{"formula": "lithium-doped ZnO with a dopant concentration of 10^15 cm⁻³, grown at 1050 °C and anion share 0.87", "xc": "r2SCAN", "Fermi level at 300 K [eV]": 0.294, "acceptor level [eV]": 0.234, "log10 of the solubility per cm³": 20.86, "supersaturation [eV]": -2.01}